Ti(OiPr)4 adsorbed on bare In0.5Ga0.5As(110), coverage 0.51 per nm², intact; rev-vdW-DF2//r2SCAN+rVV10 (remark: the same calculation in r2SCAN+rVV10 missed its lab check; the alloy is an ordered stand-in); adsorption energy, defined as E(adsorbate/surface) − E(surface) − E(free adsorbate): -1.38 eV
the aqueous equilibrium [Ge(C3H2O4)(OH)4]²⁻ + C3H4O4 ⇌ [Ge(C3H2O4)2(OH)2]²⁻ + 2 H2O, ligand, in any protonation state: malonate; r2SCAN-D4/SMD//B3LYP-D4 with no outer waters (remark: not checked against measurements, and ωB97M-V/SMD's mean absolute error on binding constants is 9.3 log units); decimal logarithm of the equilibrium constant K at 25 °C: 9.7
Ir(100) + 13.6 O/nm² (adsorbed on the bare surface), cell area 1.18 nm²; rev-vdW-DF2//r2SCAN+rVV10 (remark: r2SCAN+rVV10 missed its lab check on level shifts); WF: 7.49 eV; change in work function from the unmodified surface: 1.68 eV
alpha-Al2O3 (R-3c), Ge on Al's site next to La on Al's site, charge 0, spin 1/2, about C1 symmetry, nucleus: Ge with 6 O at 1.94 to 2.15 Å, part of the defect and with the most spin; DFT-HSE06 (remark: this charge is never the stable one; the isotropic part lacks core polarization); ⁷³Ge hyperfine principal value A1 (ordered by increasing magnitude): -1500 MHz; ⁷³Ge principal hyperfine coupling constant of intermediate magnitude: -1501 MHz; principal ⁷³Ge HFCC of greatest magnitude: -1511 MHz
bilayer of GaSe-type GaInS2 (S-Ga-In-S from the bottom) on ZrS2 sliding from AbC AccA to AbC BaaB stacking, stacking listed bottom to top, anions in uppercase, layers strained to a common in-plane lattice constant; rev-vdW-DF2 (remark: not checked against measurements); lattice constant a: 3.695 Å; change in the electrostatic potential offset (upper vacuum plateau minus lower): -50.1 mV; switchable 2D polarization (half the absolute change in out-of-plane dipole moment per unit area): 0.222 pC/m; peak τ along the sliding path out of AbC AccA stacking: 342 MPa
additional nickel atom in the amorphous HfAl₂O₅ matrix, q = +1, EF = Eg/2 above the VBM, average of the lowest-energy sites of all cells; DD-PBE0 on r2SCAN geometries (remark: not checked against measurements; a learned potential made the glass; the glass settled further in some cells); incorporation energy relative to an isolated Ni atom: -3.17 eV
H/Si₀.₅Ge₀.₅(100)-(2×1) at a coverage of one H on each dimer atom, etch step (*Ge)GeH3 + *Ge-H → *Ge + *Ge + GeH4(g) (GeH4 leaving, with a neighbour's H; once the site has reacted with 2 H2), in-plane cell area of 1.22 nm²; r2SCAN+rVV10 (remark: this method missed its lab check on desorption; may include the relief of strain in an etched pit; one random arrangement of the alloy); rxn energy (to sep. products): 1.41 eV; desorption energy E_des of the volatile product: 0.26 eV
clean (101̄0) facet of AlN, ordered monolayer of the amine C6H7N (R-NH2 → RNH2*, R = phenyl), surface density 4.32 molecules per nm², 2 in each cell; BEEF-vdW on rev-vdW-DF2 geometries (remark: not checked against measurements; protons moved, so the layer isn't quite the equation's product); energy change per molecule on reaction of the gas with the uncoated surface (negative if energy is released): -2.45 eV
adlayer of NH on the Al termination of Ni₂Al₃(101̄1), A = 1.21 nm²; RPBE//rev-vdW-DF2 (remark: not checked against measurements; the surface itself rearranges); average formation energy per adsorbate at a coverage of 6.6 nm⁻², relative to gas-phase NH₃ and H₂: -0.72 eV; average formation energy per adsorbate at a coverage of 8.3 nm⁻², relative to gas-phase NH₃ and H₂: -0.61 eV; average formation energy per adsorbate at a coverage of 10.8 nm⁻², relative to gas-phase NH₃ and H₂: -0.52 eV; average formation energy per adsorbate at a coverage of 12.4 nm⁻², relative to gas-phase NH₃ and H₂: -0.38 eV; average formation energy per adsorbate at a coverage of 13.2 nm⁻², relative to gas-phase NH₃ and H₂: -0.23 eV
Al₀.₂₅Ga₀.₇₅N capped with Si₃N₄ on its polar surfaces, N atom (bonded to 1 Al at 1.82 Å and 2 Ga at 1.85 to 1.87 Å; 3.6 Å from the defect's centre; 0.9 Å into the Al0.25Ga0.75N from the interface at the N face (000-1) of Al0.25Ga0.75N) at an N vacancy (charge +1; 2.3 Å into the amorphous Si3N4 from the interface at the N face (000-1) of Al0.25Ga0.75N) in a stack; PBEsol ΔSCF on HSE06 geometries (remark: atoms' shifts narrowly missed their lab check; one small model of the interface; includes a wider rearrangement of the stack; a bond of the stack has broken; a lower structure may be missing); N 1s binding energy shift referenced to the average in the interior of defect-free Al₀.₂₅Ga₀.₇₅N: -1.24 eV; initial-state contribution to the N 1s core-level shift relative to the mean line position inside defect-free Al₀.₂₅Ga₀.₇₅N: -1.26 eV; final-state contribution to the N 1s binding-energy shift relative to the mean line inside defect-free Al₀.₂₅Ga₀.₇₅N: 0.02 eV
interstitial C near the interface of nitrided SiO2 on 4H-SiC(11-20), 0.1 Å into the amorphous SiO2 from interface 2, bonded to 1 H + 1 N + 1 Si at charge +2, bonded to 1 O + 2 Si at charge -2; DFT-HSE06 (remark: one site in one model; the defect moves or rebonds away from this site; this method missed its lab check); thermodynamic charge-state transition energy (+2/+1) measured from the valence band top of 4H-SiC: 0.21 eV; depth of the +2/+1 charge transition level below the conduction band edge of 4H-SiC: 2.93 eV; trap energy ET − EV for the +2/+1 transition, with respect to the a-SiO₂ valence band: 2.81 eV; EC − Et (+2/+1, a-SiO₂): 4.67 eV; thermodynamic charge-state transition energy (+1/0) measured from the valence band top of 4H-SiC: 0.24 eV; depth of the +1/0 charge transition level below the conduction band edge of 4H-SiC: 2.90 eV
vapor-phase conversion of Co(CH₂CHCH₂)(CO)₃ and SiH(CH₃)₃ into CoH(CO)₃ and Si(CH₂CHCH₂)(CH₃)₃ by exchange of ligands; PW6B95-D3(BJ)//ωB97X-D3(BJ) (remark: not checked against measurements); enthalpy of the singlet transition state relative to the separated reactants at 298 K: 133.7 kJ/mol
ZrSiO4 (I41/amd), F on O's site next to Y on Zr's site, charge +1, spin 1/2, about C1 symmetry, nucleus: Zr with 8 O at 2.07 to 2.31 Å, 2.2 Å from the atom with the most spin; r2SCAN on HSE06 geometries (remark: the isotropic part lacks core polarization; in a test radical the isotropic part was over 25% off the all-electron value); ⁹¹Zr anisotropic hyperfine coupling constant b (A∥ = a + 2b): 0.51 MHz
W substituting for Mo at the coincidence interface of tetragonal MoSi₂(110) with Ti-terminated TiN(111), A = 0.71 nm² per solute, coincidence lattice of 4:9 surface meshes, azimuthal rotation 0.1°, TiN strained by 0.9% and 0.6%; RPBE (remark: not checked against measurements; an idealized interface, with no sites tried inside the TiN); lowest segregation energy, referenced to a substitutional site in bulk MoSi₂ (negative values favour segregation): -0.05 eV
thermal Ru ALD (precursor: Ru(DMPD)2, reactant gas: HCHO, substrate: Ru(0001)), doses: 10 Pa for 2 s then 100 Pa for 10 s, with 5 s purges, dmpd: 2,4-dimethylpentadienyl; a mean-field microkinetic model on r2SCAN+rVV10//rev-vdW-DF2 (worse than guessing on published processes) (remark: this model missed its lab check; the model has no sink for the precursor's carbon, so any that stays limits growth; no growth of Ru, with solid C favoured; that may be false, as this functional puts deposition too far uphill); net growth per cycle (GPC) of Ru at 200 °C: 0.016 atoms/nm²
the aqueous cleavage of the Si-C bond of Si(OH)2F-CH3 (a cluster model of a low-k organosilicate) by water (helped by NH3), 3 further explicit waters, etchant at 1 mol/L, associative path; ωB97M-V/SMD//B3LYP-D4 (remark: this method missed its lab check); Gibbs free energy of the reactant complex relative to the separated reactants at 25 °C: 16.7 kJ/mol; free energy of TS1 (Si–O formation with H transfer) relative to the isolated reactants at 25 °C: 50.5 kJ/mol; ΔGIM relative to the sum of the isolated reactants (adduct intermediate, T = 25 °C): 33.5 kJ/mol; ΔG‡(TS2) with respect to the separated reactants for Si–C scission with H transfer at 25 °C: 153.8 kJ/mol; free energy of the product complex with respect to the isolated reactants at 25 °C: -75.6 kJ/mol